{"compound": "monoclinic P1 Se3 Sr1", "space_group": "P2_1/c", "method": "PBE", "minimum first-shell distance around Sr [angstrom]": 3.201, "maximum first-shell Sr–neighbour separation r_max [angstrom]": 3.386}